Zr₅₄Os₁₇(010) slab (space group Immm, #71)
functional: r2SCAN meta-GGA
surface energy: 1.94 J/m2

SmMn₆Sn₆(10-11) slab (space group P6/mmm, #191)
functional: RPBE
surface energy: 0.87 J/m2

Y₄Te₃S₂(201) slab (space group C2/m, #12)
functional: r2SCAN meta-GGA
surface energy: 0.41 J/m2

CdIn₂GeAs₄(103) slab (space group I-42m, #121)
functional: r2SCAN+rVV10
surface energy: 0.76 J/m2

aluminum chloride(010) slab (space group C2/m, #12)
functional: r2SCAN+rVV10
surface energy: 0.28 J/m2

6R-calcium disilicide(10-14) slab
functional: r2SCAN+rVV10
surface energy: 1.00 J/m2

Dy3Fe2Si3 (space group Cmcm), (010) surface
functional: r2SCAN meta-GGA
surface energy: 1.06 J/m2

Y₁₅WAu₁₆(111) slab (space group Fm-3m, #225)
functional: r2SCAN meta-GGA
surface energy: 1.05 J/m2

CaFe3O5 (space group Cmcm), (132) surface
functional: r2SCAN meta-GGA
surface energy: 0.99 J/m2

CaNd₅In₃(0001) slab (space group P-62m, #189)
functional: r2SCAN meta-GGA
surface energy: 0.96 J/m2

PdIn₃(130) slab (space group Cmcm, #63)
functional: r2SCAN meta-GGA
surface energy: 0.62 J/m2

YRu₂O₆(0001) slab (space group P-31m, #162)
functional: r2SCAN meta-GGA
surface energy: 1.23 J/m2

Na4PbO4 (space group P-1), (101) surface
functional: r2SCAN+rVV10
surface energy: 0.59 J/m2

Ge₃Te₄(01-15) slab (space group R-3m, #166)
functional: r2SCAN+D4
surface energy: 0.30 J/m2

Mn₆AlGe(31-2) slab (space group C2/m, #12)
functional: r2SCAN meta-GGA
surface energy: 1.43 J/m2

In₈Se(301) slab (space group I4/mmm, #139)
functional: r2SCAN meta-GGA
surface energy: 0.18 J/m2

AgRhS₂(10-17) slab (space group R3m, #160)
functional: r2SCAN meta-GGA
surface energy: 0.70 J/m2

PdSi₂₉N₄₀(011) slab (space group P1, #1)
functional: r2SCAN meta-GGA
surface energy: 2.38 J/m2

Ta₂Cu(321) slab (space group I4/mcm, #140)
functional: r2SCAN meta-GGA
surface energy: 2.72 J/m2

Er₂FeIr₃(11-22) slab (space group P6₃/mmc, #194)
functional: r2SCAN meta-GGA
surface energy: 2.03 J/m2

MnGeI₄(201) slab (space group C2/m, #12)
functional: r2SCAN+rVV10
surface energy: 0.23 J/m2

BaV₃O₈(010) slab (space group P2₁/m, #11)
functional: r2SCAN+U+rVV10
surface energy: 0.81 J/m2

Ga2GeI8 (space group C2/m), (021) surface
functional: r2SCAN+rVV10
surface energy: 0.16 J/m2

YWB₄(010) slab (space group Pbam, #55)
functional: r2SCAN+rVV10
surface energy: 3.00 J/m2

HfCd₇Sb₁₆(103) slab (space group I222, #23)
functional: r2SCAN+rVV10
remark: perhaps lowered by a distortion
surface energy: 0.45 J/m2

CuMnVO4 (space group Cmcm), (100) surface
functional: r2SCAN+U+rVV10
surface energy: 0.88 J/m2

Tl₃NbTe₄(110) slab (space group I-43m, #217)
functional: r2SCAN+rVV10
surface energy: 0.25 J/m2

NaRh₄As₁₂(310) slab (space group Im-3, #204)
functional: r2SCAN+rVV10
surface energy: 1.23 J/m2

Si₂BAs(11-26) slab (space group R3m, #160)
functional: r2SCAN+rVV10
surface energy: 1.38 J/m2

Ca2VPt7P3 (space group I-4m2), (103) surface
functional: r2SCAN meta-GGA
surface energy: 1.44 J/m2

Nb₇P₄(31-3) slab (space group C2/m, #12)
functional: r2SCAN meta-GGA
surface energy: 1.97 J/m2

Sc₁₅ZrMo₈O₄₈(11-1) slab (space group P1, #1)
functional: r2SCAN meta-GGA
remark: may be polar
surface energy: 0.88 J/m2